Computed values

crystal & system & theory & remark & stable charge across the gap of 4H-SiC [e] \\
\hline
N on C's site with added H near the interface of SiO2 on 4H-SiC(11-20) & Δz = 2.4 Å into 4H-SiC from interface 1 & r²SCAN & one site in one model; shallow levels aren't counted; the passivant doesn't stay bonded at the defect & 0.00 \\